We ran transition-state theory on ωB97M-V//r²SCAN+rVV10 on the reaction [C2H3O2]* + Ru(EtCp)(NC4H4) → EtCp* + [C2H3O2]Ru(NC4H4) (Ru(EtCp)(NC4H4) = (ethylcyclopentadienyl)(pyrrolyl)ruthenium) at a full inhibitor layer of acetic acid (bound by AcOH + OH* → C2H3O2* + H2O; 3.4 per nm²) on amorphous SiO2 surface with an OH density of 4.1 nm⁻² (1.45 nm² cell, gas at 10 Pa) (remark: not checked against measurements; a higher saddle may lie on the way; from a constrained structure, not a true saddle; one patch of a glass that a learned potential made; the slab has a lower form; with estimated vibrations) and found that its decadic logarithm of the rate coefficient in s⁻¹ for reaction out of the adsorbed state at 250 °C is -15.7.